Q: What does a dielectric-dependent hybrid + spin-orbit coupling give for the Y₀.₅Bi₀.₅Al₀.₅Lu₀.₅O₃/AgNbO₃ heterojunction, coherently strained to (001)-oriented Y₀.₅Bi₀.₅Al₀.₅Lu₀.₅O₃ (remark: this method failed a lab check: barrier for electrons)?
A: The conduction band step from the first layer to the second layer is -1.933 eV.

Task: estimate the r2SCAN+rVV10 with HSE06 band edges result for orthorhombic Sb₂S₃ (100) grown on rhombohedral Bi₂GeTe₄ (0001).
Answer: valence band step from the substrate to the film -0.53 eV

Task: estimate the r2SCAN+rVV10 result for monolayer ZrS3 on Co(0001) (remark: the sheet didn't stay whole).
Answer: Wad (unrelaxed) 2.383 J/m^2, interface distance d 1.937 Å, contact work function 5.171 eV and shift of the vacuum level caused by the 2D overlayer -0.345 eV

Q: What does r²SCAN give for the YNi/c-BN (001) metal-semiconductor junction?
A: The interfacial energy γ is 2.37 J/m^2.

Q: What does r2SCAN+rVV10 give for trigonal GaPO₄ (0001) covered by cubic CdTe (111)B?
A: The minimum atom–atom distance between film and substrate is 2.19 Å.

Task: estimate the HSE06 result for Sn in place of Ge or Si at the interface of Ge on Si(001) (1.69×10¹⁴ per cm²).
Answer: E_seg (from bulk Si) -0.04 eV, E_seg (from bulk Ge) 0.00 eV, partitioning energy (bulk Ge minus bulk Si) -0.04 eV and impurity-induced band-offset change (Ge minus Si) -0.01 eV

Task: estimate the r2SCAN+rVV10 result for rhombohedral LiTaO₃ (112̄0) covered by hexagonal LiO (112̄0).
Answer: work of separation 1.77 J/m^2, minimum atom–atom distance between film and substrate 1.74 Å and interface dipole potential step ΔV -1.58 eV

Q: What does r2SCAN+rVV10 give for trigonal PtS₂ (0001) covered by tetragonal Hf₂Ge (112)?
A: The minimum atom–atom distance between film and substrate is 2.39 Å and the interface dipole potential step ΔV is -2.31 eV.

Q: What does r2SCAN+rVV10 give for 3C-Ag (110) covered by cubic ZrO₂ (110) (distorted by relaxation) (remark: this method missed its lab check)?
A: The film-normal component of the film material's bulk static dielectric tensor is 37.8 and the optical permittivity ε_opt of the film material (bulk crystal, along the film normal) is 5.33.

Task: estimate the r²SCAN result for the TiGe₂/AlGaSb₂ (110) metal-semiconductor junction.
Answer: interfacial energy γ 1.13 J/m^2

Task: estimate the r2SCAN with HSE06 band edges result for the TiN/GaN (101̄0) metal-semiconductor junction (remark: this method failed its lab check).
Answer: n-type Schottky barrier 0.71 eV and p-type Schottky barrier 2.44 eV
In the lab, TiN on GaN shows a Schottky barrier for electrons of 0.61 eV.

Q: What does HSE06 with r2SCAN's spin-orbit shift give for WSTe on HfNBr?
A: The calculated Eg(bottom layer) is 2.972 eV and the calculated Eg(top layer) is 1.649 eV.